Simulation summary

Ba3In2Sb4 (space group No. 12); r2SCAN+rVV10; electric field gradient Vzz at In -7.46 ×10²¹ V/m²; asymmetry parameter of the electric field gradient at In 0.21; In quadrupolar coupling constant CQ (absolute value) 139 MHz; highest zero-field quadrupole resonance frequency of the In nuclei 23.1 MHz
La2Pt3ZnP4 (space group No. 115); DFT-r2SCAN; electric field gradient Vzz at La 3.69 ×10²¹ V/m²; asymmetry parameter of the electric field gradient at La 0.55; La quadrupolar coupling constant CQ (absolute value) 18.4 MHz; highest zero-field quadrupole resonance frequency of the La nuclei 3.81 MHz; electric field gradient Vzz at Zn -2.57 ×10²¹ V/m²; asymmetry parameter of the electric field gradient at Zn 0.00
C32H32ClN4O4Ru2 (space group No. 82); r2SCAN+rVV10; electric field gradient Vzz at N 3.77 ×10²¹ V/m²; asymmetry parameter of the electric field gradient at N 0.19; N quadrupolar coupling constant CQ (absolute value) 1.86 MHz; highest zero-field quadrupole resonance frequency of the N nuclei 1.49 MHz; electric field gradient Vzz at Ru -14.3 ×10²¹ V/m²; asymmetry parameter of the electric field gradient at Ru 0.21
CsK2AuO2 (space group No. 62); DFT-r2SCAN; electric field gradient Vzz at Cs -10.4 ×10²¹ V/m²; asymmetry parameter of the electric field gradient at Cs 0.15; Cs quadrupolar coupling constant CQ (absolute value) 0.866 MHz; highest zero-field quadrupole resonance frequency of the Cs nuclei 0.185 MHz; electric field gradient Vzz at K 3.49 ×10²¹ V/m²; asymmetry parameter of the electric field gradient at K 0.42